{"compound": "one Fe atom on a perfect hexagonal SiO2 bilayer sheet without a substrate", "system": "TS for passing through the sheet", "method": "r2SCAN+rVV10", "deformation energy of the sheet [eV]": 0.17}
{"compound": "Pd adatom on a free-standing 1H-WSe2 monolayer containing a single top-layer Se vacancy", "system": "TS for passing through the sheet", "method": "r2SCAN+rVV10", "deformation energy of the sheet [eV]": 5.83}
{"compound": "Al adatom on a free-standing 1H-NbS2 monolayer containing a single top-layer S vacancy", "system": "TS for passing through the sheet", "method": "rev-vdW-DF2", "deformation energy of the sheet [eV]": 4.15}
{"compound": "single Ag adatom on free-standing pristine monolayer 1H-WSe2 under 2% biaxial tensile strain", "system": "TS for passing through the sheet", "method": "r2SCAN+rVV10", "deformation energy of the sheet [eV]": 5.17}
{"compound": "one Ca atom on free-standing monolayer 1H-MoS2 with a 21.8° tilt boundary of pentagons and heptagons, with S-S bonds", "system": "at the transition state for passing through", "method": "r2SCAN+rVV10", "deformation energy of the sheet [eV]": 3.42}
{"compound": "Ir adatom on a free-standing 1H-MoS2 monolayer with a single top-side S vacancy, biaxially stretched by 2%", "system": "TS for passing through the sheet", "method": "r2SCAN+rVV10", "deformation energy of the sheet [eV]": 4.67}
{"compound": "one Sn adatom on free-standing monolayer h-BN with a Stone-Wales defect", "system": "TS for passing through the sheet", "method": "r2SCAN+rVV10", "remark": "the atom heals the defect", "deformation energy of the sheet [eV]": 6.20}
{"compound": "isolated Hf atom on substrate-free 1T-PtSe2 single layer with a cross-layer Se vacancy pair on nearest-neighbour top and bottom sites", "system": "TS for passing through the sheet", "method": "r2SCAN+rVV10", "deformation energy of the sheet [eV]": 3.41}